{"compound": "PdRhAl4", "space_group": "P4/mmm", "system": "1 + 1 superlattice", "method": "DFT (LDA)", "density of states within about 0.4 eV of the Fermi energy [states/eV per atom]": 0.448}